DFT results

With LAK on r2SCAN geometries, we obtain for an O atom (bonded to 2 Ga and 1 Zn; 3.43 Å from the defect) at an O vacancy with one H 2.4 Å away (charge -1; as H on metal; the missing O was bonded to 2 Ga and 1 Zn; the metals nearest to the vacant site are Ga at 1.5 Å, Zn at 1.7 Å, Ga at 2.1 Å, Ga at 2.6 Å and Ga at 2.9 Å) in non-crystalline Ga-Zn oxide of metal composition Ga:Zn = 5:1 (remark: such values missed their lab check; a learned potential made the glass; metals trap two of the electrons) a ¹⁷O quadrupole coupling C_Q (eQV_zz/h) of -5.01 MHz.

With DFT-r2SCAN, we obtain for an O atom (bonded to 3 Ga at 1.82 to 2.00 Å) in non-crystalline Ga-Zn oxide of metal composition Ga:Zn = 2:1 (quenched, defect-free, sample ID 4) (remark: such values missed their lab check; a learned potential made the glass) a ¹⁷O quadrupole coupling C_Q (eQV_zz/h) of -4.30 MHz and an asymmetry parameter η of the electric field gradient tensor of 0.89.

With HSE06 on r2SCAN geometries, we obtain for an O atom (bonded to 3 In and 1 Ga; 3.11 Å from the defect) at an O vacancy (charge 0; the missing O was bonded to 2 In and 1 Ga; nearest metals In at 1.6 Å, Ga at 1.6 Å, In at 2.3 Å, In at 3.2 Å and Ga at 3.5 Å) in amorphous In-Ga oxide (In:Ga = 3:1) (remark: such values missed their lab check; a learned potential made the glass) a ¹⁷O quadrupole coupling C_Q (eQV_zz/h) of 3.16 MHz.

With LAK on r2SCAN geometries, we obtain for an O atom (bonded to 4 Zn; 2.67 Å from the defect) at interstitial H (charge -1; as H on metal; nearest metals Zn at 1.7 Å, Zn at 1.8 Å, Zn at 1.9 Å, Ga at 3.5 Å and In at 3.5 Å) in amorphous In-Ga-Zn oxide (In:Ga:Zn = 2:1:3) (remark: such values missed their lab check; a learned potential made the glass; usually not the lowest form at this charge; includes a lasting rearrangement of the glass; the sign means little, as η is near 1) a ¹⁷O quadrupole coupling C_Q (eQV_zz/h) of 1.95 MHz.